Simulation summary

compound  space group  functional  remark  alloy formation enthalpy from the Amm2 parent compounds Pb2Sn2S3Te and Pb2Sn2Se3Te [meV per atom]
ordered PbSnSeS0.5Te0.5  Amm2  PBE0-1/3  doubtful: it includes the strain energy of another functional's geometry  5.602